Calculated properties

compound; space group; case; method; remark; effective mass of electrons [m0]
InBAlN3; P3m1; -; DFT (PBEsol); -; 0.27
Sc3In3AlN7; Cm; (001) in-plane biaxial strain of +1%; DFT (r2SCAN); -; 0.52
AlB3N4; Imm2; under 4 GPa; r2SCAN+D3(BJ); -; 0.54
NaCl-type NaI; -; -; PW91; -; 0.29
Mg3SiGe2N6; P31c; -; PBE+D3(BJ); -; 0.19
LiAgS; F-43m; -; DFT (PBEsol); -; 0.10
Ba2BeO3; Cmce; -; DFT (PBEsol); -; 0.65
ordered Ga0.75Al0.25N; C2/m; -; DFT (r2SCAN); doubtful; 0.29
Al2Ga2P2AsSb; Cm; -; DFT (PBEsol); doubtful; 0.14
NaInO2; R-3m; -; DFT (PBE); -; 0.28
monoclinic NaN3; -; under 6 GPa; PBEsol+D3(BJ); doubtful; 2.10
Al2CS; R3m; -3.6% biaxial (0001) strain at constant perpendicular cell length; r2SCAN+D3(BJ); -; 0.32
GaAl3S6; Cm; -; DFT (PBEsol); -; 0.46
t-ZrO2; -; -; GLLB-SC; -; 1.02
Cs4CdAsP; R3m; -; DFT (PBEsol); -; 0.28
AlScGaN3; I4mm; -; DFT (PBEsol); doubtful; 0.24